First-principles data

We ran rVV10 on trigonal LaPtI (P$\bar{3}$m1, no. 164) ((0001) in-plane biaxial strain of +0.75%) and found that its strain energy is 0.685 meV atom⁻¹ and its ⟨σ$_{∥}$⟩ (tension positive) is 0.432 GPa.